Computed values

crystal & space group & functional & calculated minimum direct band gap [eV] & calculated band gap with SOC [eV] & observed \\
\hline
indium germanate & Fd$\bar{3}$m & HSE06 & 3.09 & 3.06 & In2Ge2O7 (C2/m): band gap = 4.43 eV \\